monoclinic polymorph of HfO2 (space group P21/c), εxx = εyy = -1% referred to the polar phase's (011) plane, this phase's own lowest-energy orientation by DFT-PBEsol (remark: not checked against measurements) -> shortest edge of the pseudocubic cell 5.097 Å, middle edge of the pseudocubic cell 5.176 Å, longest edge of the pseudocubic cell 5.374 Å